First-principles data

* MnV$_2$O$_6$ (manganese metavanadate) [C2/m]: DFT-PBEsol magnetic moment per atom 0.56 μB/atom
* ScFeRh [Imma], ε$_{biax}$ = +3% in the (001) plane: DFT-PBE magnetic moment per atom 0.75 μB/atom
* Co$_2$NiCu$_2$ [P3m1], uniaxially strained by -0.75% along [0001]: DFT-PBEsol (remark: doubtful) magnetic moment per atom 0.75 μB/atom
* ZrMnCu$_2$ [P4mm], with the lattice vectors of ZrTiCu$_2$: DFT (LDA) magnetic moment per atom 0.85 μB/atom
* LaV$_2$GeSi [Imma]: DFT-PBE magnetic moment per atom 0.00 μB/atom
* Co$_2$PdNi$_2$ [R-3m], under 20 GPa: DFT-PBE magnetic moment per atom 0.97 μB/atom
* Cu$_2$CoAl [P-3m1]: DFT-r2SCAN magnetic moment per atom 0.00 μB/atom
* LaTiAl$_2$O$_6$ [P4/mmm]: DFT-PBEsol magnetic moment per atom 0.10 μB/atom